PBE run on tetragonal BaSrZr2O6 (P4/mmm, tetragonal), under an applied pressure of 8 GPa finished: mean electron effective mass = 0.49 electron masses